Simulation summary

Task: estimate the HSE result for V_O with NH added, near the amorphous HfO2/amorphous InGa3Zn2O8 interface (0.7 Å into the amorphous InGa3Zn2O8 from interface 1) (remark: one site in one model; the passivant doesn't stay bonded at the defect; this method missed its lab check).
Answer: A_iso(14N) of the atom with the highest spin population, q = +5 48.8 MHz

Task: estimate the HSE06 on r2SCAN geometries result for a Ga atom (bonded to 4 O; 3.91 Å from the defect) (the lower in coupling of 2 such) at interstitial H (charge -1; as H on metal; nearest metals Ga at 1.6 Å, Ga at 1.7 Å, Ga at 2.8 Å, Ga at 3.0 Å and Ga at 3.1 Å) in amorphous Ga-Zn mixed oxide with a molar Ga-to-Zn ratio of 5:1 (remark: such values missed their lab check; a learned potential made the glass; usually not the lowest form at this charge).
Answer: ⁷¹Ga NMR quadrupolar coupling parameter C_Q 21.2 MHz

Task: estimate the r²SCAN result for a C(Si)-Ga(Si) pair in 4H-SiC (P6_3mc) (4H polytype, charge 0, Cs symmetry, local vibrational mode: the highest of 3, mostly of atoms other than the defect's C, in a phonon gap).
Answer: kinetic-energy fraction of the mode carried by the higher-contributing of 2 C atoms 1.68 Å from the defect's C 0.24, fractional contribution to the mode kinetic energy from the lesser contributor of 2 carbon atoms 1.68 Å from the defect's carbon 0.15, fractional contribution to the mode kinetic energy from one C neighbor 1.69 Å from the defect's C 0.14, proportion of the vibrational mode's kinetic energy localised on the carbon of the defect 0.07 and fractional contribution to the mode kinetic energy from one C neighbor 1.61 Å from the defect's C 0.03

Task: estimate the BEEF-vdW on rescaled rev-vdW-DF2 geometries result for S_Ti defect at a depth of 4.6 Å in Si/Ti-terminated C54-TiSi2(131) (axes a < b < c, S relaxes off the site) (remark: the same calculation in rev-vdW-DF2 missed its lab check on pure metals).
Answer: E_sub (S from H2S(g) − H2(g), Ti to Ti(s)) 3.74 eV

Task: estimate the GGA-PBEsol result for the band of the rock of CH2 bonded to C and Rh (one mode per cell) at the reacting site after the step ZnEt2 → ZnEt* + Et* on bare Rh(111) (1.0 nm² cell) (remark: such values missed their lab check in r2SCAN+rVV10; the product may have lower forms).
Answer: harmonic frequency ω 563 cm-1

Task: estimate the LAK on r2SCAN geometries result for a Zn atom (neighbours O at 1.90 and 1.92 Å; H at 1.75 Å; nearest metal Zn at 2.69 Å; 1.54 Å from the defect) at an O vacancy holding one H (charge 0; as H on metal; the missing O was bonded to 1 Ga and 3 Zn; nearest metals Zn at 1.5 Å, Zn at 1.9 Å, Zn at 2.3 Å, Ga at 2.5 Å and In at 3.6 Å) in amorphous In-Ga-Zn oxide (In:Ga:Zn = 1:3:6) (remark: a learned potential made the glass; it may ionize in a larger cell; this form is never the stable one in HSE06).
Answer: s-projected atomic spin population (PAW sphere) 0.056 electrons, p-projected spin density integrated over the atomic PAW sphere 0.063 electrons and spin-up minus spin-down d occupation in the atom's PAW sphere 0.007 electrons

Task: estimate the B3LYP-D4/C-PCM with 12 explicit outer waters result for aqueous [Ga(C8H4O4)(H2O)4]⁺ (octahedral, singlet, ligand bound by 2 carboxyl O; ligand, in any protonation state: phthalate).
Answer: avg. d(Ga–O_carboxyl) 1.948 angstrom, Ga–water bond distance (avg.) 2.018 angstrom, no. of H-bonds donated to outer H₂O 8 and number of hydrogen bonds accepted from outer-sphere water molecules 5

Task: estimate the HSE06 (partly with r2SCAN force constants) + T-matrix and Boltzmann transport result for a Ce(Al) center in wurtzite AlN (P6_3mc) (neutral, 1 unpaired electron, 1e20 defects/cm³, averaged over directions) (remark: the same calculation in r2SCAN missed its lab check; leaves out scattering by the defect's spin or reorientation).
Answer: κ_lat(200 K) 136 W/mK, κ_lat(400 K) 90.1 W/mK and κ_lat(600 K) 67.6 W/mK